We ran HSE06 on r2SCAN geometries on an O atom (bonded to 2 In, 1 Ga and 1 Zn; 3.89 Å from the defect) at interstitial H (charge -1; as H on metal; nearest metals In at 1.9 Å, In at 2.0 Å, In at 3.6 Å, In at 3.7 Å and In at 3.7 Å) in amorphous InGaZnO4 of low density (5.53 g/cm³) (remark: such values missed their lab check; a learned potential made the glass; usually not the lowest form at this charge) and found that its quadrupole coupling C_Q of ¹⁷O is -2.36 MHz.